Calculated properties

Crystal & Space group & Case & Functional & Density of states within about 0.2 eV of the Fermi level [states/eV per atom] \\
\hline
NiB & Cmcm & (001) surface, 6.0 Å film & PBEsol & 0.362 \\